Calculations on an O atom (bonded to 2 In and 1 Zn; 3.43 Å from the defect) at interstitial H (charge -1; as a hydroxyl; nearest metals In at 2.6 Å, In at 2.7 Å, Ga at 2.8 Å, In at 2.8 Å and In at 3.0 Å) in amorphous InGaZnO4 cooled from the melt at 270 K/ps with r2SCAN (remark: such values missed their lab check; a learned potential made the glass; metals trap two of the electrons, and in HSE06 such forms are almost never as stable as charge +1; includes a lasting rearrangement of the glass) yield a ¹⁷O quadrupole coupling C_Q (eQV_zz/h) of 4.87 MHz and an asymmetry parameter of the nuclear quadrupole interaction of 0.33. Calculations on an O atom (bonded to 2 In and 2 Zn; 3.02 Å from the defect) at interstitial H (charge +1; as a hydroxyl; nearest metals In at 2.5 Å, Zn at 2.5 Å, Zn at 2.5 Å, Zn at 2.7 Å and In at 2.8 Å) in amorphous phase of In-Ga-Zn-O with 1:1:4 cation stoichiometry with LAK on r2SCAN geometries (remark: such values missed their lab check; a learned potential made the glass; includes a lasting rearrangement of the glass) yield a ¹⁷O quadrupole coupling C_Q (eQV_zz/h) of -2.45 MHz. With LAK on r2SCAN geometries, we obtain for an O atom (bonded to 1 Ga and 3 Zn; 2.72 Å from the defect) at an O vacancy holding one H (charge -1; as H on metal; the missing O was bonded to 2 Ga and 1 Zn; nearest metals Ga at 1.7 Å, Zn at 1.8 Å, Ga at 2.5 Å, Zn at 3.1 Å and Zn at 3.3 Å) in amorphous ternary oxide containing gallium and zinc in a mole ratio of 1 to 5 (remark: such values missed their lab check; a learned potential made the glass; metals trap two of the electrons, and in HSE06 such forms are almost never as stable as charge +1; the sign means little, as η is near 1) a ¹⁷O quadrupole coupling C_Q (eQV_zz/h) of -2.26 MHz. With LAK on r2SCAN geometries, we obtain for an O atom (bonded to 4 Ga; to 3 Ga without the defect; 3.50 Å from the defect) at an O vacancy holding one H (charge -1; as H on metal; the missing O was bonded to 3 Ga; nearest metals Ga at 1.6 Å, In at 1.8 Å, Ga at 2.1 Å, Ga at 3.1 Å and Ga at 3.4 Å) in amorphous ternary oxide containing indium and gallium in a mole ratio of 1 to 5 (remark: such values missed their lab check; a learned potential made the glass; metals trap two of the electrons, and in HSE06 such forms are almost never as stable as charge +1) a ¹⁷O quadrupole coupling C_Q (eQV_zz/h) of 2.41 MHz. With LAK on r2SCAN geometries, we obtain for an O atom (bonded to 4 In; 2.96 Å from the defect) at interstitial H (charge -1; as a hydroxyl; nearest metals Ga at 2.3 Å, In at 2.4 Å, Zn at 2.7 Å, In at 2.7 Å and Zn at 2.8 Å) in amorphous In-Ga-Zn oxide (In:Ga:Zn = 2:1:2) (remark: such values missed their lab check; a learned potential made the glass; it may ionize in a larger cell; metals trap two of the electrons, and in HSE06 such forms are almost never as stable as charge +1) a ¹⁷O quadrupole coupling C_Q (eQV_zz/h) of -0.67 MHz. Calculations on an O atom (bonded to 4 In; 3.60 Å from the defect) at interstitial H (charge +1; as a hydroxyl; nearest metals In at 2.5 Å, In at 2.5 Å, In at 2.7 Å, In at 2.8 Å and In at 2.9 Å) in In2O3 in the amorphous state with r2SCAN (remark: such values missed their lab check; a learned potential made the glass) yield a ¹⁷O quadrupole coupling C_Q (eQV_zz/h) of 2.01 MHz and an asymmetry parameter of the nuclear quadrupole interaction of 0.35. Calculations on an O atom (bonded to 2 In and 2 Zn; 2.90 Å from the defect) at an O vacancy (charge 0; the missing O was bonded to 2 In and 2 Zn; nearest metals In at 2.0 Å, Zn at 2.0 Å, Zn at 2.1 Å, In at 2.4 Å and Zn at 3.4 Å) in amorphous In-Zn oxide (In:Zn = 1:2) with r2SCAN (remark: such values missed their lab check; a learned potential made the glass; it may ionize in a larger cell) yield a ¹⁷O quadrupole coupling C_Q (eQV_zz/h) of 3.64 MHz and an asymmetry parameter of the nuclear quadrupole interaction of 0.74. Calculations on an O atom (bonded to 4 In; 3.90 Å from the defect) at an O vacancy (charge 0; the missing O was bonded to 4 In; nearest metals In at 1.8 Å, In at 2.2 Å, In at 2.3 Å, In at 2.5 Å and In at 3.7 Å) in amorphous In-Ga-Zn oxide (In:Ga:Zn = 5:1:3) with r2SCAN (remark: such values missed their lab check; a learned potential made the glass) yield a ¹⁷O quadrupole coupling C_Q (eQV_zz/h) of 2.22 MHz and an asymmetry parameter of the nuclear quadrupole interaction of 0.83. With HSE06 on r2SCAN geometries, we obtain for an O atom (of a hydroxyl; neighbours In at 2.15 Å (which has 6 O), In at 2.19 Å (5 O); H at 0.972 Å; 0.97 Å from the defect) at interstitial H (charge -1; as a hydroxyl; nearest metals In at 2.6 Å, In at 2.6 Å, In at 3.2 Å, Ga at 3.2 Å and In at 3.3 Å) in amorphous ternary oxide containing indium and gallium in a mole ratio of 3 to 1 (remark: such values missed their lab check; a learned potential made the glass; it may ionize in a larger cell; metals trap two of the electrons, and in HSE06 such forms are almost never as stable as charge +1) a ¹⁷O quadrupole coupling C_Q (eQV_zz/h) of -6.78 MHz and an asymmetry parameter of the nuclear quadrupole interaction of 0.52. With r2SCAN, we obtain for an O atom (of a hydroxyl; neighbours Zn at 2.06 Å (which has 4 O), In at 2.21 Å (5 O), In at 2.37 Å (5 O); H at 0.990 Å; 0.99 Å from the defect) at interstitial H (charge -1; as a hydroxyl; nearest metals Zn at 2.3 Å, Zn at 2.4 Å, Ga at 2.5 Å, In at 2.7 Å and In at 3.0 Å) in amorphous phase of In-Ga-Zn-O with 1:2:1 cation stoichiometry (remark: such values missed their lab check; a learned potential made the glass; metals trap two of the electrons, and in HSE06 such forms are almost never as stable as charge +1) a ¹⁷O quadrupole coupling C_Q (eQV_zz/h) of -4.54 MHz and an asymmetry parameter of the nuclear quadrupole interaction of 0.58. With LAK on r2SCAN geometries, we obtain for an O atom (neighbours Ga at 1.85 Å (which has 4 O), Ga at 1.99 Å (4 O), Zn at 1.99 Å (4 O), In at 2.37 Å (5 O); 2.45 Å from the defect) at an O vacancy (charge 0; the missing O was bonded to 2 In and 1 Ga; nearest metals In at 1.6 Å, Ga at 1.9 Å, In at 2.0 Å, Ga at 3.2 Å and Ga at 3.2 Å) in amorphous phase of In-Ga-Zn-O with 1:3:2 cation stoichiometry (remark: such values missed their lab check; a learned potential made the glass) a ¹⁷O quadrupole coupling C_Q (eQV_zz/h) of -2.59 MHz and an asymmetry parameter of the nuclear quadrupole interaction of 0.77. Calculations on an O atom (bonded to 3 In at 2.08 to 2.13 Å) in amorphous phase of In-Ga-Zn-O with 4:1:1 cation stoichiometry (no defects, quench #3) with r2SCAN with semicore states (remark: such values missed their lab check; a learned potential made the glass) yield a ¹⁷O quadrupole coupling C_Q (eQV_zz/h) of 5.38 MHz. With LAK on r2SCAN geometries, we obtain for an O atom (bonded to 2 In and 1 Zn; 3.75 Å from the defect) at interstitial H (charge -1; as a hydroxyl; nearest metals Zn at 2.4 Å, Zn at 2.4 Å, Zn at 2.5 Å, In at 2.7 Å and In at 3.0 Å) in amorphous ternary oxide containing indium and zinc in a mole ratio of 1 to 1 (remark: such values missed their lab check; a learned potential made the glass; it may ionize in a larger cell; metals trap two of the electrons, and in HSE06 such forms are almost never as stable as charge +1) a ¹⁷O quadrupole coupling C_Q (eQV_zz/h) of 4.66 MHz. With LAK on r2SCAN geometries, we obtain for an O atom (bonded to 2 Ga and 2 Zn; 3.38 Å from the defect) at an O vacancy (charge 0; the missing O was bonded to 2 Ga and 2 Zn; nearest metals Ga at 1.6 Å, Ga at 1.7 Å, Zn at 2.6 Å, Zn at 2.8 Å and Zn at 3.3 Å) in amorphous ternary oxide containing gallium and zinc in a mole ratio of 1 to 2 (remark: such values missed their lab check; a learned potential made the glass; includes a lasting rearrangement of the glass) a ¹⁷O quadrupole coupling C_Q (eQV_zz/h) of -2.48 MHz. Calculations on an O atom (of a hydroxyl; neighbours Zn at 2.03 Å (which has 4 O), Ga at 2.08 Å (5 O), In at 2.51 Å (5 O); H at 0.978 Å; 0.98 Å from the defect) at interstitial H (charge -1; as a hydroxyl; nearest metals Zn at 2.4 Å, Ga at 2.5 Å, Zn at 2.6 Å, In at 2.8 Å and In at 3.0 Å) in amorphous phase of In-Ga-Zn-O with 5:1:6 cation stoichiometry with HSE06 on r2SCAN geometries (remark: such values missed their lab check; a learned potential made the glass; it may ionize in a larger cell; metals trap two of the electrons, and in HSE06 such forms are almost never as stable as charge +1) yield a ¹⁷O quadrupole coupling C_Q (eQV_zz/h) of -6.25 MHz and an asymmetry parameter of the nuclear quadrupole interaction of 0.41. With r2SCAN with semicore states, we obtain for an O atom (bonded to 2 Ga and 1 Zn at 1.83 to 1.96 Å) in amorphous ternary oxide containing gallium and zinc in a mole ratio of 2 to 1 (no defects, quench #1) (remark: such values missed their lab check; a learned potential made the glass) a ¹⁷O quadrupole coupling C_Q (eQV_zz/h) of 6.53 MHz. Calculations on an O atom (bonded to 3 In and 1 Zn at 2.01 to 2.19 Å) in amorphous phase of In-Ga-Zn-O with 3:1:2 cation stoichiometry (no defects, quench #5) with LAK on r2SCAN geometries (remark: such values missed their lab check; a learned potential made the glass; the sign means little, as η is near 1) yield a ¹⁷O quadrupole coupling C_Q (eQV_zz/h) of 2.19 MHz. Calculations on an O atom (bonded to 2 Ga and 1 Zn at 1.84 to 2.02 Å) in amorphous In-Ga-Zn oxide (In:Ga:Zn = 1:1:2) (defect-free, quenched sample 4) with HSE06 on r2SCAN geometries (remark: such values missed their lab check; a learned potential made the glass; the sign means little, as η is near 1) yield a ¹⁷O quadrupole coupling C_Q (eQV_zz/h) of 4.75 MHz. With LAK on r2SCAN geometries, we obtain for an O atom (bonded to 2 In and 2 Zn; 3.82 Å from the defect) at an O vacancy holding one H (charge +1; as H on metal; the missing O was bonded to 2 In, 1 Ga and 1 Zn; nearest metals Ga at 1.8 Å, In at 2.1 Å, Zn at 2.5 Å, In at 2.5 Å and In at 3.6 Å) in amorphous In-Ga-Zn oxide (In:Ga:Zn = 2:3:1) (remark: such values missed their lab check; a learned potential made the glass) a ¹⁷O quadrupole coupling C_Q (eQV_zz/h) of -1.37 MHz. Calculations on an O atom (bonded to 1 In and 4 Zn; 2.63 Å from the defect) at interstitial H (charge -1; as H on metal; nearest metals Zn at 1.6 Å, Zn at 1.7 Å, Zn at 2.7 Å, Zn at 2.8 Å and In at 2.8 Å) in amorphous ternary oxide containing indium and zinc in a mole ratio of 1 to 5 with LAK on r2SCAN geometries (remark: such values missed their lab check; a learned potential made the glass; usually not the lowest form at this charge) yield a ¹⁷O quadrupole coupling C_Q (eQV_zz/h) of -1.78 MHz. With HSE06 on r2SCAN geometries, we obtain for an O atom (bonded to 1 In, 2 Ga and 1 Zn at 1.92 to 2.28 Å) in amorphous phase of In-Ga-Zn-O with 3:1:1 cation stoichiometry (no defects, quench #2) (remark: such values missed their lab check; a learned potential made the glass) a ¹⁷O quadrupole coupling C_Q (eQV_zz/h) of -2.32 MHz. With HSE06 on r2SCAN geometries, we obtain for an O atom (bonded to 3 In; 2.95 Å from the defect) at an O vacancy holding one H (charge -1; as H on metal; the missing O was bonded to 2 In and 1 Ga; nearest metals Ga at 2.0 Å, In at 2.7 Å, In at 3.0 Å, In at 3.1 Å and In at 3.4 Å) in amorphous phase of In-Ga-Zn-O with 10:1:1 cation stoichiometry (remark: such values missed their lab check; a learned potential made the glass; it may ionize in a larger cell; metals trap two of the electrons, and in HSE06 such forms are almost never as stable as charge +1; includes a lasting rearrangement of the glass) a ¹⁷O quadrupole coupling C_Q (eQV_zz/h) of 6.73 MHz. Calculations on an O atom (bonded to 3 In and 1 Ga; 2.49 Å from the defect) at an O vacancy holding one H (charge -1; as H on metal; the missing O was bonded to 2 In and 2 Ga; nearest metals Ga at 2.0 Å, In at 2.1 Å, In at 2.2 Å, Ga at 2.2 Å and In at 3.5 Å) in amorphous In-Ga-Zn oxide (In:Ga:Zn = 3:2:1) with LAK on r2SCAN geometries (remark: such values missed their lab check; a learned potential made the glass; metals trap two of the electrons, and in HSE06 such forms are almost never as stable as charge +1) yield a ¹⁷O quadrupole coupling C_Q (eQV_zz/h) of -3.32 MHz. Calculations on an O atom (bonded to 3 In and 1 Zn; 3.00 Å from the defect) at an O vacancy (charge 0; the missing O was bonded to 1 In, 1 Ga and 1 Zn; nearest metals Ga at 1.5 Å, In at 1.7 Å, Zn at 2.3 Å, In at 3.2 Å and Zn at 3.4 Å) in amorphous phase of In-Ga-Zn-O with 4:2:3 cation stoichiometry with HSE06 on r2SCAN geometries (remark: such values missed their lab check; a learned potential made the glass) yield a ¹⁷O quadrupole coupling C_Q (eQV_zz/h) of 1.08 MHz. With r2SCAN, we obtain for an O atom (bonded to 2 In and 1 Ga; 2.90 Å from the defect) at an O vacancy holding one H (charge -1; as H on metal; the missing O was bonded to 2 In and 1 Ga; nearest metals In at 1.8 Å, In at 2.1 Å, Ga at 2.1 Å, In at 3.7 Å and Ga at 3.7 Å) in amorphous In-Ga oxide (In:Ga = 1:1) (remark: such values missed their lab check; a learned potential made the glass; metals trap two of the electrons, and in HSE06 such forms are almost never as stable as charge +1) a ¹⁷O quadrupole coupling C_Q (eQV_zz/h) of 5.49 MHz and an asymmetry parameter of the nuclear quadrupole interaction of 0.26. With r2SCAN, we obtain for an O atom (bonded to 1 In and 3 Zn; 3.37 Å from the defect) at an O vacancy (charge 0; the missing O was bonded to 1 Ga and 3 Zn; nearest metals Ga at 1.6 Å, Zn at 1.6 Å, Zn at 1.9 Å, Zn at 2.5 Å and Zn at 3.3 Å) in amorphous phase of In-Ga-Zn-O with 1:3:6 cation stoichiometry (remark: such values missed their lab check; a learned potential made the glass) a ¹⁷O quadrupole coupling C_Q (eQV_zz/h) of -2.81 MHz and an asymmetry parameter of the nuclear quadrupole interaction of 0.47.